formula, case, theory, remark, result
cyclopentadiene adsorbed on Rh(211), -, rev-vdW-DF2, -, ΔZPE of adsorption 0.03 eV; net Bader charge of the adsorbate -0.05 e; ΔΦ (after minus before adsorption) at one adsorbate per 1.07 nm² -0.69 eV; highest adsorbate normal-mode frequency (harmonic approximation) 3103 cm^-1
BH₃* on Ru(101̄1), -, rev-vdW-DF2, -, ΔZPE of adsorption 0.03 eV; net Bader charge of the adsorbate -0.29 e; ΔΦ (after minus before adsorption) at one adsorbate per 0.93 nm² -0.11 eV; highest adsorbate normal-mode frequency (harmonic approximation) 2003 cm^-1
WOF₂* on W(110), -, rev-vdW-DF2, -, ΔZPE of adsorption 0.02 eV; net Bader charge of the adsorbate -0.96 e; ΔΦ (after minus before adsorption) at one adsorbate per 1.14 nm² 0.64 eV; highest adsorbate normal-mode frequency (harmonic approximation) 649 cm^-1
Rh(acac)3 adsorbed on Al/Rh-terminated RhAl(110), acac: acetylacetonate, rev-vdW-DF2, -, ΔZPE of adsorption -0.04 eV; net Bader charge of the adsorbate -0.72 e; ΔΦ (after minus before adsorption) at one adsorbate per 1.77 nm² -1.04 eV; highest adsorbate normal-mode frequency (harmonic approximation) 3113 cm^-1
MoOI₂ adsorbed on the Si-terminated Mo₃Si(110) surface, -, rev-vdW-DF2, -, ΔZPE of adsorption 0.03 eV; net Bader charge of the adsorbate -1.41 e; ΔΦ (after minus before adsorption) at one adsorbate per 1.35 nm² 0.22 eV; highest adsorbate normal-mode frequency (harmonic approximation) 519 cm^-1
Co(CH₂CHCH₂)(CO)₃ on the mixed aluminum/cobalt-terminated CoAl (110) surface, -, rev-vdW-DF2, -, ΔZPE of adsorption -0.09 eV; net Bader charge of the adsorbate -0.73 e; ΔΦ (after minus before adsorption) at one adsorbate per 1.6 nm² 0.25 eV; highest adsorbate normal-mode frequency (harmonic approximation) 3052 cm^-1
SiBr2Cl2 adsorbed on Si-terminated tetragonal WSi2(112), -, rev-vdW-DF2, -, ΔZPE of adsorption 0.02 eV; net Bader charge of the adsorbate -0.04 e; ΔΦ (after minus before adsorption) at one adsorbate per 1.24 nm² -0.05 eV; highest adsorbate normal-mode frequency (harmonic approximation) 577 cm^-1
MoO2F adsorbed on Mo(321), -, rev-vdW-DF2, -, ΔZPE of adsorption 0.03 eV; net Bader charge of the adsorbate -1.73 e; ΔΦ (after minus before adsorption) at one adsorbate per 1.11 nm² 0.63 eV; highest adsorbate normal-mode frequency (harmonic approximation) 571 cm^-1
NO* on Ir(211), -, rev-vdW-DF2, -, ΔZPE of adsorption 0.08 eV; net Bader charge of the adsorbate -0.27 e; ΔΦ (after minus before adsorption) at one adsorbate per 1.09 nm² -0.08 eV; highest adsorbate normal-mode frequency (harmonic approximation) 1799 cm^-1
SiI₃N(C(CH₃)(NCH₃))(CH₃) on Si-terminated CoSi₂(111), -, rev-vdW-DF2, "a lower, chelated state may have been missed", ΔZPE of adsorption 0.03 eV; net Bader charge of the adsorbate -0.19 e; ΔΦ (after minus before adsorption) at one adsorbate per 1.49 nm² -0.96 eV; highest adsorbate normal-mode frequency (harmonic approximation) 3062 cm^-1
CH₃CHO* on Cu(111), -, rev-vdW-DF2, -, ΔZPE of adsorption 0.03 eV; net Bader charge of the adsorbate 0.00 e; ΔΦ (after minus before adsorption) at one adsorbate per 0.9 nm² -1.29 eV; highest adsorbate normal-mode frequency (harmonic approximation) 3062 cm^-1
H2 adsorbed on Si-terminated tetragonal MoSi2(112), -, rev-vdW-DF2, -, ΔZPE of adsorption 0.03 eV; net Bader charge of the adsorbate -0.02 e; ΔΦ (after minus before adsorption) at one adsorbate per 1.24 nm² 0.00 eV; highest adsorbate normal-mode frequency (harmonic approximation) 4260 cm^-1
CH₃N(CH₃)CH₂C(CH₃)O adsorbed on the Si-terminated NiSi₂(111) surface, -, rev-vdW-DF2, -, ΔZPE of adsorption 0.09 eV; net Bader charge of the adsorbate -1.33 e; ΔΦ (after minus before adsorption) at one adsorbate per 1.15 nm² -1.08 eV; highest adsorbate normal-mode frequency (harmonic approximation) 3094 cm^-1
AlH3(N(CH3)3) adsorbed on Co(0001), -, rev-vdW-DF2, -, ΔZPE of adsorption 0.01 eV; net Bader charge of the adsorbate 0.60 e; ΔΦ (after minus before adsorption) at one adsorbate per 0.85 nm² -2.73 eV; highest adsorbate normal-mode frequency (harmonic approximation) 3042 cm^-1
AlBr3 adsorbed on Al-terminated γ-TiAl(110), -, rev-vdW-DF2, -, ΔZPE of adsorption 0 eV; net Bader charge of the adsorbate -1.30 e; ΔΦ (after minus before adsorption) at one adsorbate per 1.37 nm² 0.46 eV; highest adsorbate normal-mode frequency (harmonic approximation) 317 cm^-1
Al(CH₃)₂Cl on Al-terminated θ-CuAl₂(001), -, rev-vdW-DF2, -, ΔZPE of adsorption 0.01 eV; net Bader charge of the adsorbate -0.42 e; ΔΦ (after minus before adsorption) at one adsorbate per 1.46 nm² 0.12 eV; highest adsorbate normal-mode frequency (harmonic approximation) 3005 cm^-1
TaBr₃ adsorbed on the Al-terminated Al₃Ta(110) surface, -, rev-vdW-DF2, -, ΔZPE of adsorption 0.02 eV; net Bader charge of the adsorbate -1.19 e; ΔΦ (after minus before adsorption) at one adsorbate per 1.4 nm² 0.52 eV; highest adsorbate normal-mode frequency (harmonic approximation) 207 cm^-1
AlCl on the mixed aluminum/scandium-terminated Al₃Sc (111) surface, -, rev-vdW-DF2, -, ΔZPE of adsorption 0.04 eV; net Bader charge of the adsorbate -0.18 e; ΔΦ (after minus before adsorption) at one adsorbate per 1.16 nm² 0.50 eV; highest adsorbate normal-mode frequency (harmonic approximation) 514 cm^-1
MoCl4 adsorbed on Mo/N-terminated β-Mo2N(001), -, rev-vdW-DF2, -, ΔZPE of adsorption 0.04 eV; net Bader charge of the adsorbate -1.27 e; ΔΦ (after minus before adsorption) at one adsorbate per 1.08 nm² 0.57 eV; highest adsorbate normal-mode frequency (harmonic approximation) 263 cm^-1
AlH2Cp adsorbed on Al-terminated Al3Ti(110), -, rev-vdW-DF2, -, ΔZPE of adsorption 0.03 eV; net Bader charge of the adsorbate -1.27 e; ΔΦ (after minus before adsorption) at one adsorbate per 1.4 nm² -0.31 eV; highest adsorbate normal-mode frequency (harmonic approximation) 3130 cm^-1
CO2 adsorbed on Ru/Si-terminated CsCl-type RuSi(110), -, rev-vdW-DF2, -, ΔZPE of adsorption 0.01 eV; net Bader charge of the adsorbate -0.05 e; ΔΦ (after minus before adsorption) at one adsorbate per 0.97 nm² -0.08 eV; highest adsorbate normal-mode frequency (harmonic approximation) 2325 cm^-1
SiI₄ on the mixed nickel/silicon-terminated NiSi (111) surface, -, rev-vdW-DF2, "some starts fell apart, so it may be short-lived", ΔZPE of adsorption 0.01 eV; net Bader charge of the adsorbate 0.01 e; ΔΦ (after minus before adsorption) at one adsorbate per 1.16 nm² -0.45 eV; highest adsorbate normal-mode frequency (harmonic approximation) 391 cm^-1
Zn(C₂H₅)(acac) on Ni(111), acac: acetylacetonate, rev-vdW-DF2, "some starts fell apart, so it may be short-lived", ΔZPE of adsorption -0.06 eV; net Bader charge of the adsorbate -0.56 e; ΔΦ (after minus before adsorption) at one adsorbate per 1.32 nm² -0.76 eV; highest adsorbate normal-mode frequency (harmonic approximation) 3031 cm^-1
SiBr3Cl adsorbed on Si-terminated C49-TiSi2(021) (axes a < c < b), -, rev-vdW-DF2, -, ΔZPE of adsorption 0.02 eV; net Bader charge of the adsorbate -0.03 e; ΔΦ (after minus before adsorption) at one adsorbate per 1.36 nm² -0.08 eV; highest adsorbate normal-mode frequency (harmonic approximation) 562 cm^-1